DFT results

Formula; Space group; System; Method; Result
CdBeSeTe; #156; substitutional Br impurity at the Te site, 1/9 substitution; DFT (PBE); "lattice constant a 4.172 Å; lattice constant c 6.963 Å; mean distance from the doped site to its 4 nearest neighbours 2.817 Å; change in volume per atom 1.251 %"
TaWSe4; #187; substitutional Nb impurity at the Ta site, 1/4 substitution; PBE+D3(BJ); "lattice constant a 3.363 Å; lattice constant c 12.53 Å; mean distance from the doped site to its 6 nearest neighbours 2.586 Å; change in volume per atom -0.176 %"
MnPtSb; #216; substitutional Ga impurity at the Sb site, 1/8 substitution; DFT (PBEsol); "lattice constant a 6.099 Å; mean distance from the doped site to its 4 nearest neighbours 2.596 Å; change in volume per atom -2.002 %"
ordered Ge0.75Si0.25O2; #10; substitutional Al impurity at the Si site, 1/4 substitution; DFT (PBE); "lattice constant a 4.434 Å; lattice constant b 2.863 Å; lattice constant c 8.880 Å; mean distance from the doped site to its 6 nearest neighbours 1.914 Å; change in volume per atom 0.940 %"
ordered Ge0.5Si2.5N4; #6; substitutional S impurity at the N site (site 3 of 8), 1/16 substitution; DFT (PBE); "lattice constant a 7.888 Å; lattice constant b 3.001 Å; lattice constant c 7.827 Å; mean distance from the doped site to its 3 nearest neighbours 2.179 Å; change in volume per atom 4.913 %"
Sc2InGaN4; #10; -; DFT (PBE); "lattice constant a 5.442 Å; lattice constant b 3.224 Å; lattice constant c 5.574 Å"
Mg16In2Al3Sn3; #5; short dopant–dopant distance; DFT (PBE); "lattice constant a 12.11 Å; lattice constant b 10.91 Å; lattice constant c 8.160 Å; shortest distance between the two In atoms 3.240 Å"
Y2Sc3N5; #12; substitutional Ti impurity at the Sc site (site 1 of 2), 1/9 substitution; DFT (PBEsol); "lattice constant a 10.81 Å; lattice constant b 3.263 Å; lattice constant c 8.014 Å; mean distance from the doped site to its 6 nearest neighbours 2.197 Å; change in volume per atom -1.512 %"